Calculated properties

hafnium silicate (space group I4₁/amd), sodium atom occupying a silicon lattice site by r2SCAN (remark: this charge state isn't settled) => Q_Bader(Na), q = +1 0.85 e